Compound  Space group  Method  Mean Bader basin volume V_Bader of C [Å3]  Mean Bader basin volume V_Bader of H [Å3]  Mean Bader basin volume V_Bader of O [Å3]
C₁₂H₁₆O₇  P1̄, triclinic  r²SCAN+rVV10  7.2  6.5  15.2